Calculated properties

| Formula | Symmetry | System | Theory | Result |
|---|---|---|---|---|
| trigonal Au₂In₃ | P-3m1 | - | PET-MAD-S 1.6 (machine-learned potential) | second-order elastic constant C11 72.58 GPa; second-order elastic constant C12 46.98 GPa; second-order elastic constant C13 47.81 GPa; second-order elastic constant C33 66.54 GPa; second-order elastic constant C44 0.80 GPa; highest zone-center phonon frequency of the computed cell 125.2 cm⁻¹ |
| rhombohedral RbCs₂Cu₃P₂ | R-3m | - | PET-OMat-S+D3(BJ) (machine-learned potential) | second-order elastic constant C11 33.66 GPa; second-order elastic constant C12 13.14 GPa; second-order elastic constant C13 20.56 GPa; second-order elastic constant C33 53.32 GPa; second-order elastic constant C44 5.15 GPa; highest zone-center phonon frequency of the computed cell 360.2 cm⁻¹ |
| tetragonal MnCoZn₂ | P4/mmm | - | DFT (PBEsol) | second-order elastic constant C11 174.2 GPa; second-order elastic constant C12 144.7 GPa; second-order elastic constant C13 121.4 GPa; second-order elastic constant C33 175.9 GPa; second-order elastic constant C44 103.3 GPa; Hill-averaged Poisson ratio 0.326 |
| Cu2CrSbTe4 | R-3m | 1 + 1 superlattice | DFT (PBEsol) | second-order elastic constant C11 49.56 GPa; second-order elastic constant C12 20.16 GPa; second-order elastic constant C13 41.57 GPa; second-order elastic constant C33 158.6 GPa; second-order elastic constant C44 0.17 GPa; largest on-site spin moment 3.150 μB |